According to r²SCAN, Zr2TiSiO8 (No. 6) (remark: doubtful: the cell and its end members may not have kept one structure) has an enthalpy of mixing ΔH_mix from the Pmn21 end members ZrTiO4 and ZrSiO4 of 1.323 meV per atom.